Simulation summary

formula & system & theory & remark & BE(Pt 4f7/2) relative to the Fermi edge with single-line experimental calibration [eV] & Pt 4f7/2 chemical shift referenced to the substrate's own Pt 4f7/2 line [eV] \\
\hline
pristine Pt(111) & surface Pt atom (bonded to 9 Pt, and to C of the adsorbate; 0.1 Å above the adsorbate-free surface's top heavy atom) beside intact adsorbed hexafluoroacetylacetone (enol), coverage 0.94 × 10¹⁴ cm⁻² & RPBE ΔSCF on r2SCAN+rVV10 geometries & its lab check passed, but had no case like this & 71.36 & 0.30 \\